Computed values

TaCl5* → TaCl4* + Cl* over Al-terminated Al3Ta(110) in the presence of 3.6 CH3CH(CH2)CH3 per nm², surface cell area 1.4 nm² | harmonic transition-state theory on r2SCAN+rVV10//rev-vdW-DF2 (remark: the same calculation in rev-vdW-DF2 missed its lab check on clean surfaces' barriers; the layer rearranges into a higher form than its reference, and a lower one may exist; may be too fast, as any rise to the separated fragments isn't counted) | log10 of the forward rate constant in s⁻¹ (200 °C): 9.5 | log10 of the forward rate constant in s⁻¹ (300 °C): 10.1 | log10 of the forward rate constant in s⁻¹ (400 °C): 10.4 | log10 of the reaction probability per collision from the gas (300 °C, if the layer doesn't block it): -3.2